DFT results

formula, symmetry, expt., method, remark, theoretical Eg [eV]
thulium sesquioxide, C2/m, Tm2O3 (Ia-3): band gap 5.4 eV, hybrid DFT (HSE06), 4f levels left out, 5.78
magnesium beryllium fluoride (MgBe₂F₆), C2, -, hybrid DFT (HSE06), -, 9.36
In3SbAs2, Imm2, -, hybrid DFT (HSE06), -, 0.13
silver zinc indium sulfide (AgZn₂InS₄), I-4, Ag0.5In0.5ZnS2 (alloy): optical gap 1.95 eV (solid solution of ZnS and AgInS2), r2SCANh, -, 2.09
sodium lutetium mercury fluoride (NaLuHgF₆), P-62c, -, PBE0, -, 5.71
GaTeCl, Pnnm, -, hybrid DFT (HSE06), -, 3.05
CuZnBS3, C2221, -, an optimally tuned hybrid with spin-orbit coupling, -, 3.24
barium magnesium silicide (BaMgSi), Pnma, -, hybrid DFT (HSE06), -, 0.35
gadolinium platinum arsenide (GdPtAs), P-6m2, -, DFT (r2SCAN), -, 0.00
thallium aluminum telluride (TlAl₃Te₅), P2₁, -, DFT (r2SCAN), -, 1.30
CuPd2F6, P21/c, -, hybrid DFT (HSE06), -, 3.22
rubidium beryllium phosphide (RbBeP), Cmce, -, r2SCAN+rVV10, -, 1.31